Q: What does r²SCAN molecular dynamics give for a struck Si lattice atom in Si (Fd-3m, cubic) (struck atom bonded to 4 Si, 14.3 eV transferred, single event, 144 atoms per cell, 0 K, initial momentum along [0.83 -0.98 -1], 5° off the direction to a bonded atom, Si lying 2.4 Å downrange at a lateral offset of 0.2 Å) (remark: from the last frame, without relaxing)?
A: The number of vacant Si sites left is 1, the number of atoms left out of place (interstitial, shifted or on another element's site) is 2, the number of atoms that took a like atom's site is 0.00 and the final distance of the struck atom from its site is 0.2 Å.